harmonic transition-state theory on rev-vdW-DF2 predicts that the elementary step CH3CH2CH* → CH3CH2C* + H* at the Al/Sc-terminated (111) surface of Al3Sc (remark: this method missed its lab check on barriers) has a log10 of the forward rate constant in s⁻¹ (200 °C) of 1.3, a log10 of the forward rate constant in s⁻¹ (300 °C) of 3.5, a log10 of the forward rate constant in s⁻¹ (400 °C) of 5.0 and a log10 of the backward rate constant in s⁻¹ (300 °C, per site at unit coverages) of 7.2.